Computed values

## aqueous ligand substitution [AuCl₃(H₂O)] + Cl⁻ → [AuCl₄]⁻ + H₂O
ωB97M-V/SMD//B3LYP-D4 with no outer waters results
remark: this method missed its lab check; the method's mean absolute error on like measurements is 8.1 log units
log K for binding at 25 °C: 16.4
ΔG°_rxn(25 °C): -93.5 kJ mol⁻¹

## ligand substitution reaction [Fe(H₂O)₆]³⁺ + C₂H₈N₂ → [Fe(C₂H₉N₂)(OH)(H₂O)₄]³⁺ + H₂O in water, ligand, in any protonation state: ethylenediamine
ωB97M-V/SMD//B3LYP-D4 with 12 explicit outer waters results
remark: this method missed its lab check; the method's mean absolute error on like measurements is 1.8 log units; a structure keeps a stray imaginary mode
log K for binding at 25 °C: 9.6
ΔG°_rxn(25 °C): -54.6 kJ mol⁻¹

## reaction [Cu(H₂O)₆]²⁺ + C₇H₅O₂⁻ ⇌ [Cu(C₇H₅O₂)(H₂O)₅]⁺ + H₂O in aqueous solution, ligand, in any protonation state: benzoate
PBE0-D3(BJ)/SMD//B3LYP-D4 with no outer waters results
remark: the same calculation in ωB97M-V/SMD missed its lab check; the method's mean absolute error on like measurements is 8.8 log units
log K for binding at 25 °C: 10.0

## [Cu(H₂O)₄]⁺(aq) + C₆H₅N₃(aq) ⇌ [Cu(C₆H₅N₃)(H₂O)₂]⁺(aq) + 2 H₂O, ligand, in any protonation state: benzotriazole
r²SCAN-D4/SMD//B3LYP-D4 with no outer waters results
remark: the same calculation in ωB97M-V/SMD missed its lab check; the method's mean absolute error on like measurements is 8.8 log units
log K for binding at 25 °C: 7.4

## the aqueous equilibrium [Fe(H2O)6]³⁺ + C2H2N3⁻ ⇌ [Fe(C2H3N3)(OH)(H2O)4]²⁺ + H2O, ligand, in any protonation state: 1,2,3-triazole
ωB97M-V/SMD//B3LYP-D4 with 12 explicit outer waters results
remark: this method missed its lab check; the method's mean absolute error on like measurements is 1.8 log units
log K for binding at 25 °C: 6.7
ΔG°_rxn(25 °C): -38.5 kJ mol⁻¹

## the aqueous equilibrium [Mo(H2O)6]³⁺ + NH2OH ⇌ [Mo(NH2OH)(H2O)5]³⁺ + H2O, ligand, in any protonation state: hydroxylamine
PBE0-D3(BJ)/SMD//B3LYP-D4 with no outer waters results
remark: the same calculation in ωB97M-V/SMD missed its lab check; the method's mean absolute error on like measurements is 8.8 log units
log K for binding at 25 °C: 7.4

## reaction of the [Fe(C₂O₄)(H₂O)₄]⁺ cation with the C₂O₄²⁻ dianion in water to produce [Fe(C₂O₄)₂(H₂O)₂]⁻ plus 2 H₂O, ligand, in any protonation state: oxalate
ωB97M-V/C-PCM//B3LYP-D4 with no outer waters results
remark: the same calculation in ωB97M-V/SMD missed its lab check
log K for binding at 25 °C: 29.5

## reaction [Co(H₂O)₆]²⁺ + C₂F₃O₂⁻ ⇌ [Co(C₂F₃O₂)(H₂O)₅]⁺ + H₂O in aqueous solution, ligand, in any protonation state: trifluoroacetate
r²SCAN-D4/SMD//B3LYP-D4 with no outer waters results
remark: the same calculation in ωB97M-V/SMD missed its lab check; the method's mean absolute error on like measurements is 8.8 log units
log K for binding at 25 °C: 3.0

## complexation equilibrium [Fe(H₂O)₆]²⁺ + C₂O₄²⁻ ⇌ [Fe(C₂O₄)(H₂O)₄] + 2 H₂O in water, ligand, in any protonation state: oxalate
ωB97M-V/SMD//B3LYP-D4 with no outer waters results
remark: this method missed its lab check; the method's mean absolute error on like measurements is 8.1 log units
log K for binding at 25 °C: 13.7
ΔG°_rxn(25 °C): -78.2 kJ mol⁻¹

## complexation equilibrium [Cu(H₂O)₆]²⁺ + C₂H₂O₂S²⁻ ⇌ [Cu(C₂H₂O₂S)(H₂O)₃] + 3 H₂O in water, ligand, in any protonation state: thioglycolate
PBE0-D3(BJ)/SMD//B3LYP-D4 with no outer waters results
remark: the same calculation in ωB97M-V/SMD missed its lab check; the method's mean absolute error on like measurements is 8.8 log units
log K for binding at 25 °C: 34.6

## the aqueous equilibrium [IrCl4(H2O)2]⁻ + Cl⁻ ⇌ [IrCl5(H2O)]²⁻ + H2O
ωB97M-V/SMD//B3LYP-D4 with 12 explicit outer waters plus a DLPNO-CCSD(T) correction found without them results
remark: the same calculation in ωB97M-V/SMD missed its lab check; the method's mean absolute error on like measurements is 2.3 log units
log K for binding at 25 °C: -0.9

## reaction [Ru(H₂O)₆]²⁺ + NO₃⁻ ⇌ [Ru(NO₃)(H₂O)₅]⁺ + H₂O in aqueous solution, ligand, in any protonation state: nitrate
ωB97M-V/C-PCM//B3LYP-D4 with no outer waters results
remark: the same calculation in ωB97M-V/SMD missed its lab check
log K for binding at 25 °C: 5.9

## the aqueous equilibrium [Ga(C2H8N2)(H2O)4]³⁺ + C2H8N2 ⇌ [Ga(C2H8N2)2(H2O)2]³⁺ + 2 H2O, ligand, in any protonation state: ethylenediamine
r²SCAN-D4/SMD//B3LYP-D4 with no outer waters results
remark: the same calculation in ωB97M-V/SMD missed its lab check; the method's mean absolute error on like measurements is 8.8 log units
log K for binding at 25 °C: 15.8

## Cu(H₂O)₄+ + C₂H₂N₃- = Cu(C₂H₂N₃)(H₂O) + 3 H₂O (in aqueous solution), ligand, in any protonation state: 1,2,3-triazole
r²SCAN-D4/SMD//B3LYP-D4 with no outer waters results
remark: the same calculation in ωB97M-V/SMD missed its lab check; the method's mean absolute error on like measurements is 8.8 log units
log K for binding at 25 °C: 14.4

## the aqueous equilibrium [Hg(NH3)(H2O)5]²⁺ + NH3 ⇌ [Hg(NH3)2(H2O)3]²⁺ + 2 H2O
PBE0-D3(BJ)/SMD//B3LYP-D4 with no outer waters results
remark: the same calculation in ωB97M-V/SMD missed its lab check; the method's mean absolute error on like measurements is 8.8 log units
log K for binding at 25 °C: 14.4

## substitution of C₂H₃O₂⁻ for H₂O in aqueous [Au(H₂O)₄]³⁺ to form [Au(C₂H₄O₂)(OH)(H₂O)₂]²⁺, ligand, in any protonation state: acetate
r²SCAN-D4/SMD//B3LYP-D4 with no outer waters results
remark: the same calculation in ωB97M-V/SMD missed its lab check; the method's mean absolute error on like measurements is 8.8 log units
log K for binding at 25 °C: 30.2